First-principles data

[RPBE ΔSCF on r²SCAN+rVV10 geometries] bare Pd(111), surface Pd atom (bonded to 9 Pd, and to C of the adsorbate; level with the adsorbate-free surface's top heavy atom; Pd-Pd 2.76 to 2.79 Å, Pd-adsorbate C 2.22 Å) beside intact adsorbed Ru(EtCp)2, coverage 0.95 per nm² (remark: its lab check passed, but had no case like this; partly dissociated, with a bond stretched by over 18%): Pd 3d5/2 core-level binding energy relative to E_F (calibrated against one experimental peak) = 335.26 eV, Pd 3d5/2 CLS relative to the substrate component = 0.18 eV